Simulation summary

According to PBE0, ordered Cs0.25Rb0.5Li0.25F (No. 44) has an elastic Debye temperature of 182.4 K.
At the DFT-PBEsol level, BiBa2O6 (No. 225) shows a volume of 15.8 Å³/atom.
According to PET-MAD-S 1.6 (machine-learned potential), ordered Mg2Ta0.5Nb0.5N3 (No. 8) has a volume of 13.2 Å³/atom.
At the vdW-DF3-opt1 level, ordered Zr0.75Hf0.25Zn (No. 123) shows a density of states within about 0.2 eV of the Fermi level of 0.271 states/eV per atom.
According to TM, InCsO2 (No. 160) has a volume of 17.1 Å³/atom.
According to DFT (LDA), GaBP2 (P-4m2) (-1.6% uniaxial strain along [100]) has an energy relative to the unstrained cell of 2.631 meV/atom and a uniaxial stress, positive in tension of -3.384 GPa.
At the rev-vdW-DF2 level, ZnY2Si (No. 38) (keeping the Y2ZnAl lattice) shows a density of states within about 0.2 eV of the Fermi level of 1.148 states/eV per atom and a mean Fermi velocity of 2.402 10⁵ m/s.
At the DD-r2SCANH level, CdSr2Sb2 (No. 36) shows a calculated band gap of 1.45 eV.
According to DFT (r2SCAN), FeCrV2 (No. 5) (remark: doubtful: the cell and its end members may not have kept one structure) has an energy of mixing from VCr and VFe in the Imma structure of 64.58 meV/atom.
According to PET-MAD-S 1.6 (machine-learned potential), RbLiTeCl6 (P312) (remark: without LO-TO splitting) has a highest zone-center phonon of 304 cm-1.
According to hybrid DFT (HSE06), ordered Cd0.4Zn0.6S0.4Se0.6 (No. 44) (-1.5% [010] uniaxial strain) has a calculated band gap of 2.04 eV.
According to rSCAN, Rh2AlSi (No. 123) has a volume of 13.3 Å³/atom.
According to DFT-PBEsol, Ta3CrRu4 (Im-3m) (remark: without LO-TO splitting) has a highest zone-center phonon of 241 cm-1.
According to PET-MAD-S 1.6 (machine-learned potential), Ti5Ru (P4/mmm) has a bulk modulus of 105 GPa.
According to WC, RuO2 (P42/mnm) (+1.5% biaxial strain in the (110) plane) has a density of states within about 0.2 eV of the Fermi level of 0.595 states/eV per atom.
According to DFT-PBEsol, ordered Al2Sb0.5P0.5Bi (No. 82) has a volume of 27.9 Å³/atom.
At the DFT (r2SCAN) level, Ga3TiPt4Ge4 (No. 215) shows a formation energy of -0.57 eV/atom.
According to HISS, In2B2N2SbAs (No. 8) has a calculated band gap of 0.00 eV.
At the PET-MAD-S 1.6 (machine-learned potential) level, RbBr2 (No. 12) shows a volume of 40.3 Å³/atom.
At the DFT-PBEsol level, Al2Au3PdMg4 (No. 5) (remark: doubtful) shows an energy of mixing from Mg2Pd2Al and Mg2Au2Al in the Immm structure of -10.23 meV/atom.
According to DFT (LDA), Pt3CaSr2Si6 (No. 12) has a density of states within about 0.4 eV of the Fermi level of 0.327 states/eV per atom.
According to PET-OMat-S (machine-learned potential), ordered Mg0.25Cd0.5Zn0.25S0.25Te0.75 (No. 38) has a shear modulus (Hill average) of 14.34 GPa, a Young's modulus (Hill average) of 38.22 GPa, a Poisson's ratio (Hill average) of 0.333, a longitudinal speed of sound in a polycrystal of 3.447 km/s, a transverse speed of sound in a polycrystal of 1.727 km/s and an elastic Debye temperature of 182.6 K.
At the PET-OMat-S (machine-learned potential) level, Al2BP3 (I-4m2) (+2.25% shear strain between [001] and [110]) shows an energy relative to the unstrained cell of 1.998 meV/atom and a shear stress of 1.579 GPa.
At the DFT (LDA) level, BaO4 (No. 10) (keeping the CaO4 lattice) shows a density of states within about 0.2 eV of the Fermi level of 0.760 states/eV per atom.